Relaxed structures from a DFT study of a recoiling O atom in InGaZnO4; layered, Ga/Zn-ordered structure, axes b < a < c, bonded to 1 Ga and 3 In, 182-atom cell at 0 K, 20° from pointing at a bonded neighbour, on a line that passes 0.8 Å from the In atom 2.1 Å ahead

They can include metastable forms, forms that only their symmetry keeps from distorting, and reference structures, such as a clean host or a free molecule. Many lattices were held, and may come from another functional. Learned potentials proposed many of the starting structures, and made any amorphous part.

A supercell after a recoil (26 Ga, 26 In, 104 O and 26 Zn atoms), relaxed in r2SCAN:
182
Lattice="-9.5233 -3.3002 -8.601 7.7656 -6.6004 -8.5974 3.7603 -9.9006 8.5998" pbc="T T T"
Zn -0.886 -9.868 -15.908
O -3.782 -8.227 -14.006
O -0.91 -9.895 -13.923
In -2.815 -9.905 -12.959
In 0.087 -8.228 -13.004
In 0.054 -11.527 -12.885
O 1.03 -9.847 -11.908
O -1.848 -8.246 -11.878
O 1 -13.157 -11.809
O -4.65 -6.562 -11.813
O -1.846 -11.488 -11.7
O 3.883 -8.24 -11.734
Ga -1.875 -8.331 -10.058
Zn 1.038 -9.899 -9.98
Zn 1.042 -6.586 -9.946
Zn 0.978 -16.452 -9.835
Zn 0.995 -13.151 -9.81
Ga 3.884 -11.53 -9.78
Ga 3.885 -8.222 -9.792
Zn -4.732 -6.597 -9.821
Ga -7.686 -4.943 -9.782
Ga -1.813 -11.525 -9.746
O 2.97 -13.171 -9.598
O 2.956 -6.586 -9.58
O -0.017 -14.802 -9.457
O -2.718 -9.856 -9.452
O 2.948 -9.868 -9.538
O -0.082 -8.257 -9.474
O -5.75 -8.242 -9.456
O 5.737 -8.236 -9.492
O -5.848 -5.009 -9.468
O 0.032 -11.454 -9.413
O -2.715 -6.822 -9.413
O 3.928 -14.797 -7.629
O -1.82 -11.54 -7.567
O 3.913 -11.537 -7.619
Ga 0.019 -8.242 -7.563
O 3.91 -8.21 -7.633
O -7.645 -4.939 -7.606
O 0.898 -16.46 -7.498
O 0.931 -13.158 -7.522
O -4.809 -9.879 -7.514
O 6.667 -9.894 -7.544
O -4.818 -6.585 -7.522
O 6.655 -6.578 -7.527
O -1.783 -5.027 -7.519
O 0.933 -6.648 -7.382
Zn 2.891 -16.453 -7.298
Ga -0.002 -14.798 -7.29
Ga 5.771 -11.547 -7.332
Zn 2.918 -9.863 -7.263
O 0.909 -9.832 -7.286
Ga -5.745 -8.234 -7.296
Ga 5.76 -8.241 -7.347
Ga -5.789 -4.952 -7.325
Zn -2.885 -13.181 -7.224
Zn 2.889 -13.174 -7.195
Ga 0.022 -11.522 -7.228
Zn -2.823 -9.884 -7.19
Zn -2.836 -6.646 -7.176
Zn 2.913 -6.587 -7.185
Ga 0.049 -4.963 -7.233
O -1.653 -8.261 -6.841
O 5.769 -14.827 -5.386
O 5.784 -11.544 -5.385
O -5.79 -8.227 -5.357
O 5.764 -8.249 -5.399
O -5.786 -4.936 -5.381
O 2.861 -16.456 -5.319
O 0.006 -14.775 -5.347
O -2.94 -13.187 -5.251
O 0.027 -11.565 -5.291
O 8.603 -9.89 -5.258
O 2.899 -9.829 -5.286
O 0.049 -4.941 -5.306
O -2.905 -3.28 -5.281
O 2.81 -13.181 -5.196
O -3.005 -9.957 -5.215
O -3.006 -6.519 -5.205
O 2.862 -6.549 -5.2
In 0.943 -16.459 -4.368
In -2.061 -8.237 -4.355
In 6.72 -16.483 -4.282
In -1.941 -14.833 -4.251
In 3.837 -14.835 -4.27
In 3.885 -11.52 -4.291
In 1.027 -9.908 -4.258
In -4.814 -3.281 -4.301
In 6.709 -13.188 -4.223
In -1.95 -11.54 -4.245
In 9.575 -11.527 -4.224
In -4.872 -9.892 -4.206
In 6.728 -9.877 -4.237
In 3.866 -8.213 -4.235
In -4.871 -6.562 -4.192
In -1.94 -4.929 -4.247
In 3.875 -4.902 -4.203
In 0.952 -3.242 -4.247
In 1.036 -6.463 -4.073
In 0.97 -13.176 -4.046
O -0.908 -9.778 -3.374
O 4.794 -16.52 -3.292
O -0.939 -6.676 -3.348
O -1.038 -13.194 -3.234
O 4.804 -13.198 -3.234
O -6.759 -9.883 -3.215
O 4.844 -9.865 -3.245
O 1.903 -8.207 -3.159
O 4.871 -6.569 -3.218
O -0.962 -3.292 -3.249
O 1.938 -14.966 -3.076
O 7.646 -14.854 -3.116
O -3.891 -11.538 -3.101
O 7.651 -11.528 -3.105
O 2.064 -11.351 -3.149
O -3.893 -8.233 -3.122
O -3.885 -4.891 -3.114
O 1.961 -4.84 -3.068
O 1.042 -12.789 -1.696
Zn -1.235 -13.216 -1.277
Zn 4.763 -13.192 -1.252
Zn -0.991 -9.855 -1.333
Zn 4.832 -9.825 -1.264
Zn -1.011 -6.59 -1.307
Zn -1.017 -3.289 -1.264
Ga 1.979 -15.117 -1.16
Ga 7.635 -14.828 -1.168
Ga -3.9 -11.507 -1.177
Ga 7.659 -11.527 -1.166
Ga 2.041 -11.305 -1.185
Ga -3.871 -8.211 -1.18
Ga 1.905 -8.158 -1.172
Zn 4.798 -6.579 -1.22
O 0.966 -6.535 -1.072
Ga 1.917 -4.894 -1.122
O -4.805 -13.174 -0.958
O 6.736 -13.173 -0.976
O -4.809 -9.854 -0.964
O 0.974 -9.781 -1
O 0.939 -3.282 -0.955
O 9.496 -14.818 -0.868
O -2.025 -11.48 -0.919
O 3.86 -11.489 -0.85
O 6.781 -9.853 -0.949
O -2.012 -8.233 -0.911
O 3.758 -8.216 -0.896
O -2.023 -4.952 -0.918
O 3.794 -14.897 -0.834
O 0.656 -13.837 -0.764
O 1.889 -11.592 0.853
O 7.641 -14.837 0.969
O -3.851 -11.512 0.962
O 7.667 -11.527 0.998
O 1.912 -8.197 0.961
O -1.065 -6.582 1.044
O 1.915 -4.942 0.972
O -1.139 -13.182 1.073
O 4.679 -13.204 1.093
O -1.062 -9.872 1.055
O 4.662 -9.861 1.106
Ga 9.502 -14.819 1.25
Ga -1.993 -11.509 1.245
Ga 3.764 -11.539 1.269
Zn 0.913 -9.884 1.329
Ga -1.978 -8.229 1.265
Ga 3.766 -8.21 1.31
Zn 0.875 -3.288 1.35
Zn 0.87 -13.267 1.353
Zn 6.658 -13.173 1.374
Zn 0.88 -6.571 1.402
O -1.981 -11.519 3.182
O 3.726 -11.532 3.202
O 3.719 -8.224 3.241
O 0.86 -9.891 3.314
O 6.629 -13.179 3.363
O 0.837 -6.582 3.366
In 4.687 -9.873 4.345
In 1.816 -11.537 4.354
In 1.807 -8.24 4.364
O 2.79 -9.89 5.361
O 5.628 -11.518 5.481
Zn 2.738 -9.877 7.343
